First-principles data

Bi2SnSr2 (Cmc2_1) was studied in r²SCAN0, where its theoretical smallest direct gap equals 1.082 eV.
Within HSE12, Sr4GeS5 (I4) (at 2 GPa) is found to have a theoretical smallest direct gap of 3.729 eV.
Within MN15, gamma-Ge3N4 (Fd-3m) (-1.5% uniaxial strain along [111]) is found to have a theoretical smallest direct gap of 5.177 eV.
Al2AsBi (R3m) (in the Al2AsSb lattice) was studied in B3PW91, where its theoretical smallest direct gap equals 0.997 eV.